First-principles data

1. BiLaBa(100) surface (space group I4/mmm), t$_{film}$ = 4.9 Å: r²SCAN+D4+SOC density of electronic states g(E) within roughly 0.2 eV on either side of the Fermi level 1.957 states/eV per atom
2. Zr3Co2PdAl3 (space group P-62m): r²SCAN+rVV10 cell volume per atom 16.2 Å³/atom
3. NaCaCoH6 (space group F-43m): HSEsol calculated smallest direct gap 4.322 eV
4. open-framework Si (Si24) (space group Cmcm), F$_{Si}$ (site 2 of 3), 1 out of 36: r²SCAN ΔE$_{sub}$ -0.95 eV
5. BaCu2P2 (space group Cmme), As substituting for P (4-fold site), 1 in 12: r²SCAN+SOC density of electronic states g(E) within roughly 0.4 eV on either side of the Fermi level 0.352 states/eV per atom
6. Pd$_{2}$PtY$_{3}$Mg$_{3}$ (space group P31m), neutral Pt$_{Y}$, 54-site supercell: GGA-PBEsol density of electronic states g(E) within roughly 0.4 eV on either side of the Fermi level 0.668 states/eV per atom
7. AgNiCa$_{2}$C (space group P4/mmm): DFT-LDA (remark: doubtful: it includes the strain energy of another functional's geometry) ΔH$_{f}$ -0.17 eV/atom
8. VFe3 (space group Fmmm): SCAN+rVV10 (remark: doubtful) density of electronic states g(E) within roughly 0.4 eV on either side of the Fermi level 0.570 states/eV per atom, electron spin polarization in an energy window around E$_{F}$ -45.24 %, largest local spin magnetic moment μ$_{spin}$ 2.497 μ_B
9. CuAg$_{5}$(11-20) surface (space group P-3m1), t$_{film}$ = 8.5 Å: r²SCAN (remark: doubtful) vacuum work function 4.17 eV
10. PtSnS$_{3}$Se (space group Cm), 2D sheet, layer count 2: HISS+SOC calculated smallest direct gap 2.455 eV
11. Au$_{2}$V$_{3}$(110) surface (space group I4/mmm), t$_{film}$ = 6.5 Å: r²SCAN+SOC surface energy γ 1.86 J/m^2
12. IrLa$_{6}$P$_{2}$Se$_{3}$ (space group P-1), Te$_{Se}$ (site 2 of 2), 1 out of 9: r²SCAN+SOC density of electronic states g(E) within roughly 0.4 eV on either side of the Fermi level 0.521 states/eV per atom
13. Sc$_{2}$S (space group P4/nmm): DFT-LDA density of electronic states g(E) within roughly 0.2 eV on either side of the Fermi level 0.836 states/eV per atom
14. SnSc$_{5}$Te$_{5}$(100) surface (space group C2/m), t$_{film}$ = 18.4 Å: vdW-DF-C09 density of electronic states g(E) within roughly 0.2 eV on either side of the Fermi level 0.403 states/eV per atom
15. VPt2Se6 (space group P-31m), In substituting for Pt, 25% In: rVV10 a-axis lattice constant 6.564 Å, unit-cell parameter c 5.430 Å, mean distance between the dopant and its 6 nearest neighbours 2.805 Å, ΔV/V (per-atom volumes) 3.020 %
16. Co$_{2}$Fe$_{7}$(10-10) surface (space group P-3m1), t$_{film}$ = 6.9 Å: HSE density of electronic states g(E) within roughly 0.2 eV on either side of the Fermi level 0.199 states/eV per atom, electron spin polarization in an energy window around E$_{F}$ 3.36 %, largest local spin magnetic moment μ$_{spin}$ 3.266 μ_B
17. Al$_{3}$Cu$_{2}$NiY$_{3}$ (space group P-62m): HSEsol density of electronic states g(E) within roughly 0.2 eV on either side of the Fermi level 0.574 states/eV per atom
18. rock salt CdSe, Cr$_{Cd}$, 1 out of 27: r²SCAN (remark: doubtful: the moment doesn't fit the electron count, so bands are partly filled on this k-mesh) total magnetic moment per cell 3.028 μ_B, largest local spin magnetic moment μ$_{spin}$ 3.179 μ_B
19. NbZrHf$_{2}$N$_{4}$ (space group P4/mmm): GGA-PBEsol density of electronic states g(E) within roughly 0.4 eV on either side of the Fermi level 0.377 states/eV per atom
20. Cu$_{2}$Rh$_{5}$Mn (space group I4/mmm): GGA-PBEsol net magnetization 0.23 μB per atom
21. FePd2O6 (space group P-31m): r²SCAN+rVV10 (remark: doubtful) net magnetization 0.44 μB per atom
22. Au$_{5}$ScY$_{4}$(110) surface (space group P4/mmm), t$_{film}$ = 4.9 Å: GGA-PBEsol surface energy γ 1.11 J/m^2
23. CrRh8, (100) film, about 8 Å thick ({110} on the underlying cubic axes), with Au for the outermost Rh: GGA-PBEsol density of electronic states g(E) within roughly 0.2 eV on either side of the Fermi level 1.064 states/eV per atom, electron spin polarization in an energy window around E$_{F}$ 11.07 %, largest local spin magnetic moment μ$_{spin}$ 0.607 μ_B
24. ordered PbSe$_{0.625}$Te$_{0.375}$ (space group R-3m), neutral Te$_{Pb}$ (site 3 of 4), 48-site supercell: HSE calculated max. energy gap near E$_{F}$ 0.545 eV, calculated E$_{gap}$ (HOMO-LUMO) 0.545 eV